1. Mg2SiO4 [Fd-3m], -2.4% biaxial strain in the (001) plane: rigid-ion Morse (force field) energy relative to the unstrained cell 12.17 meV/atom, mean in-plane stress, positive in tension -8.808 GPa